Simulation summary

- LiNaS (space group P-62m, #189): r2SCAN+rVV10 enthalpy of formation -1.37 eV/atom